Simulation summary

V-Co compound VCo2 (space group P-3m1)
functional: PET-OMat-S (machine-learned potential)
volume: 11 Å³ per atom

FeSb (iron monoantimonide) (space group Cmcm), -0.8% biaxial strain in the (001) plane
functional: DFT-PBEsol
volume: 17 Å³ per atom